DFT results

formula	space group	method	result
BiFPo	P-3m1	HSE	theoretical min. direct gap 0.53 eV
Ga4S4Si	I-4	r²SCAN	total magnetic moment per atom 0.00 Bohr magnetons per atom
lithium nickel oxide	P21/c	r²SCAN+U	maximum local magnetic moment 0.97 Bohr magnetons; saturation magnetization 0.00 T
K3SiF7	P4/mbm	r²SCAN	formation energy per atom -3.33 eV/atom